Calculated properties

| formula | case | method | remark | result |
|---|---|---|---|---|
| initial complex formed between MoCl₂F₂ and HF in the gas phase before protolytic cleavage to MoClF₃ and HCl | spin triplet | r2SCAN-D4//ωB97X-D3(BJ) | not checked against measurements | enthalpy minus the summed enthalpies of the isolated reactants, all at 298 K -41.1 kJ/mol |
| m-ZrO₂ (-111) slab in vacuum (P21/c, 6 cation layers) | bare, defects per 44 Å²: 2 Sc on Zr and 1 V_O, dopant position: middle layers | PBEsol on r2SCAN+rVV10 geometries | not checked against measurements | energy of solution of Sc from cubic bixbyite Sc₂O₃, releasing monoclinic ZrO₂ 0.716 eV per Sc; absolute difference in vacuum-level step between the doped and undoped films 0.11 eV |